Simulation summary

At the PBEsol on rescaled r²SCAN geometries level, hydrogen trapped by the niobium vacancy in hexagonal niobium diboride (NbB<sub>2</sub>) [No. 191] (H next to 1 B) (remark: not checked against measurements; the real crystal is probably full of vacancies, unlike this ideal one) shows an E<sub>b</sub> of interstitial H to the vacancy (no ZPE, E<sub>b</sub> > 0 for attraction) of 1.11 eV and a vacancy trap binding energy for the hydrogen interstitial (attraction positive, r2SCAN ZPVE included) of 1.15 eV.